crystal  case  theory  remark  energy change from the stoichiometric interface (relative to N2 at 0 K, uncorrected) [eV per N added]
short-circuited Pt(111)/wurtzite AlN(0001)/Pt(111) capacitor  8 cation planes thick, fcc Pt strained to fit the film, abrupt single-domain model, with 1 N added for each outermost cation at its top interface, polarized away from the top interface  r2SCAN+rVV10  not checked against measurements; an electrode reconstructed; an electrode reconstructed in the reference capacitor; includes any change in the interface's reconstruction  1.49
short-circuited CoSi<sub>2</sub>/o-Hf<sub>0.5</sub>Zr<sub>0.5</sub>O<sub>2</sub>/CoSi<sub>2</sub> heterostructure (polar Pca2_1 phase, Si-terminated electrodes, all layers (001)-oriented)  8 cation planes thick, ordered alloy, fluorite-type CoSi2 strained to fit the film, abrupt single-domain model, polarization counted from cubic fluorite, with 1/2 N added for each outermost cation at its top interface, polarized toward the top interface  LDA on r2SCAN+rVV10 geometries  not checked against measurements; the electrode is strained by up to 5.1%; includes any change in the interface's reconstruction  -1.04
shorted FeCAP made of (001)-oriented Pca21 Hf<sub>0.5</sub>Zr<sub>0.5</sub>O<sub>2</sub> and (100)-oriented, oxygen-terminated IrO<sub>2</sub> electrodes  8 cation planes thick, ordered alloy, rutile IrO2 strained to fit the film, abrupt single-domain model, polarization counted from cubic fluorite, with 1/2 N added for each outermost cation at its top interface, polarized away from the top interface  PBEsol on r2SCAN+rVV10 geometries  not checked against measurements; an electrode reconstructed; the reference film became distorted at an interface; includes any change in the interface's reconstruction  1.89
short-circuited W(110)/wurtzite Al<sub>0.67</sub>Sc<sub>0.33</sub>N(0001)/W(110) capacitor  8 cation planes thick, ordered alloy with zigzag chains of the rarer cation, bcc W strained to fit the film, abrupt single-domain model, with 2/3 N added for each outermost cation at its top interface, polarized toward the top interface  PBEsol with a finer k-mesh on r2SCAN+rVV10 geometries  not checked against measurements; includes any change in the interface's reconstruction  -2.08
wurtzite-structured AlN(0001) thin film with ruthenium (0001) top and bottom electrodes shorted together  8 cation planes thick, hcp Ru strained to fit the film, abrupt single-domain model, with 2/3 N added for each outermost cation at its top interface, polarized away from the top interface  r2SCAN+rVV10  not checked against measurements; includes any change in the interface's reconstruction  0.42
a shorted capacitor of wurtzite Al0.67Sc0.33N (0001) between Ru(0001) electrodes  8 cation planes thick, ordered alloy with zigzag chains of the rarer cation, hcp Ru strained to fit the film, abrupt single-domain model, with 1/3 N added for each outermost cation at its top interface, polarized away from the top interface  LDA on r2SCAN+rVV10 geometries  not checked against measurements; includes any change in the interface's reconstruction  0.37